According to r2SCAN+rVV10, orthorhombic LaB4N5 (space group Pmn21, No. 31) has a formation energy of -1.42 eV per atom.

According to r2SCAN, Ir2Ga9 (space group Pc) has a formation energy of -0.31 eV per atom.

According to r2SCAN+rVV10, Cs2CdBr6 (space group P2/m) has a net magnetic moment of 0.00 μB per atom.

According to r2SCAN+rVV10, orthorhombic NbOF3 (space group Cmcm, No. 63) has a formation energy of -3.29 eV per atom.

According to r2SCAN+U, orthorhombic Ba2NiO3 (space group Immm, No. 71) has a density of 6.38 g/cm³.

According to PBEsol, CaZnSi (space group P63/mmc) has a formation energy of -0.48 eV per atom.

At the r2SCAN level, a (1 5 1)-oriented surface of orthorhombic ScNiSi3 (space group Cmmm, No. 65) (non-spin-polarized) shows a work function of 4.53 eV.

At the r2SCAN+rVV10 level, Cs2NaBiCl6 (space group Fm-3m) shows a density of 3.78 g/cm³, an energy above competing phases of -12 meV/atom and a cohesive energy of 3.25 eV/atom.

According to r2SCAN+rVV10, a (0001)-oriented surface of trigonal Au3ScO6 (space group P-3m1, No. 164) has a surface energy of 0.27 J/m².

At the r2SCAN level, rhombohedral SrCa2YNi8 (space group R3m, No. 160) (remark: the magnetic order is undecided) shows a largest atomic moment of 0.23 μB, a magnetisation of 0.08 T, a size of the spin polarisation at Fermi level of 27 % and a lead of parallel spins over the best other order of 2 meV per magnetic atom.

At the VASP (PBE) level, Ce in a {Ca8Tb4}[Hf8](Al12)O48 host shows a lattice constant of the host of 12.548 Å, an emission energy of 2.815 eV and a vibrational width at 300 K of 209 meV.

According to PBE0, trigonal Na2BaMgV2O8 (space group P-3m1, No. 164) has a computed least direct gap of 6.20 eV and a density of 3.83 g/cm³.

At the HSE (32% exact exchange) with Kumagai-Oba charge correction level, an impurity atom of oxygen in the Al24Ga24N48 lattice shows a (+/−) depth of 0.224 eV, a correlation energy U of -0.362 eV and an optical ionisation energy of 1.60 eV.

According to r2SCAN, a (10-12)-oriented surface of trigonal CsAu2Sn2 (space group P-3m1, No. 164) has a surface energy of 0.39 J/m².

At the DFT code (r2SCAN) level, diamond (C) containing 10^19.9 B atoms/cm³ after growth at 1700 °C shows a log10 of the holes per cm³ of 19.27, a log10 of the solubility per cm³ of 20.28 and a supersaturation of -0.364 eV.

According to r2SCAN, tetragonal Pd3As (space group I-4, No. 82) has a formation energy of -0.37 eV per atom.